Simulation summary

## ordered Al<sub>0.2</sub>In<sub>0.4</sub>Ga<sub>0.4</sub>Sb [P1, triclinic]
PBE+D3(BJ) results
remark: doubtful: it includes the strain energy of another functional's geometry
mixing energy relative to In<sub>3</sub>Ga<sub>2</sub>Sb<sub>5</sub> and Al<sub>3</sub>Ga<sub>2</sub>Sb<sub>5</sub> in the C2 structure: 1.188 meV atom⁻¹